Simulation summary

Calculations on Ca₃BN₂Br₃ in R32 (+1% (0001) biaxial strain) with PBEsol yield a V/N of 24 A^3/atom.